According to r2SCAN meta-GGA, AlSb (F-43m) with Si replacing 3.12% of the Al atoms (5.4×10²⁰ cm⁻³) (periodically repeated neutral dopants, r2SCAN+rVV10 lattice constants of the pristine host, site symmetry -43m) (remark: not checked against measurements) has an average Si nearest-neighbor distance of 2.660 Å, a Si displacement from the substitutional site of 0.00 Å and a mean NN distance dNN of the replaced atom (undoped host) of 2.667 Å. According to r2SCAN meta-GGA, MgZnO2 (Pmc2₁) containing 6.6×10²⁰ cm⁻³ Si dopants on Zn sites (Si occupancy of 3.12% of the Zn sites) (ordered alloy, periodic array of neutral dopants, at the undoped r2SCAN lattice, site symmetry m) (remark: not checked against measurements) has an average Si nearest-neighbor distance of 1.665 Å, a shortest distance from Si to an atom in its first coordination shell of 1.663 Å, a longest bond distance from Si to its first coordination shell of 1.669 Å, a Si displacement from the substitutional site of 0.03 Å and a mean NN distance dNN of the replaced atom (undoped host) of 1.982 Å. According to r2SCAN meta-GGA, AlP (F-43m) with Si replacing 1.56% of the P atoms (3.8×10²⁰ cm⁻³) (periodic impurity array (q = 0), undoped r2SCAN latt. params., site sym. -43m) (remark: not checked against measurements; another form is close in energy, and other methods may prefer it) has an average Si nearest-neighbor distance of 2.425 Å, a Si displacement from the substitutional site of 0.00 Å, a supercell magnetic moment per dopant atom of 0.97 μB, a mean NN distance dNN of the replaced atom (undoped host) of 2.372 Å, an average linear lattice strain if the cell were allowed to relax of 0.077 % and a Δa/a per unit doping concentration of 2.02 Å3.